DFT results

NaCl-type thorium monoantimonide, (001) face, 9.4 Å film by r²SCAN -> work function 3.19 eV
rock-salt columbium carbide (Fm-3m, #225) by PBE (remark: doubtful) -> density of states within about 0.4 eV of the Fermi level 0.375 states/eV per atom
BN (boron nitride), neutral N-site vacancy (V_N) in a sheet, 32-atom cell by HSE06@PBE -> electron affinity 2.12 eV
BaSrTe4O12 (Amm2) by r²SCAN -> mean electronic relative permittivity 4.131, long-wavelength refractive index (mean over directions) 2.033
TaNb (P4/nmm, #129), Hf-for-Ta substitution (Hf_Ta) (next to 4 Nb and 4 Ta), 25% Hf by LDA+SOC -> density of states within about 0.4 eV of the Fermi level 1.446 states/eV per atom
MgZnGe2O6 (R3) by PBE -> elastic constant C13 76.13 GPa, elastic constant C33 255.7 GPa, elastic constant C44 49.28 GPa
Nb6AlIn (Pm-3, #200), Ta-for-Nb substitution (Ta_Nb), 16.7% Ta by PBE -> density of states within about 0.4 eV of the Fermi level 1.275 states/eV per atom
HfTiO4 (hafnium titanate), (100) film, about 8 Å thick, with Se for the outermost O by PBE -> ionization potential 6.97 eV